First-principles data

* MoSi2-type TaNi<sub>2</sub>: MACE-MPA-0 (machine-learned potential) (remark: without LO-TO splitting) highest phonon wavenumber at q = 0 (without LO–TO splitting) 215 cm⁻¹
* La<sub>3</sub>Ga (Pm-3m): PET-OMat-S (machine-learned potential) mean atomic volume 30 Å^3/atom
* ordered W<sub>0.5</sub>Mo<sub>0.5</sub>S<sub>2</sub>, atomically thin sheet, -1.5% equibiaxial in-plane strain: PBEsol VBM depth below vacuum 5.8 eV
* SiTi (I-4m2), with the lattice vectors of SiGa: PBEsol density of electronic states g(E) within roughly 0.2 eV on either side of the Fermi level 0.415 states/eV per atom, mean Fermi speed 3.856 10⁵ m/s